Calculations on rhombohedral SrIn₂SnO₆ [R-3, No. 148] with DFT (PBEsol) yield an effective mass of electrons of 0.32 m0.
With hybrid DFT (HSE06), we obtain for half-Heusler TiIrAs [F-43m, No. 216] an effective mass of electrons of 0.32 m0.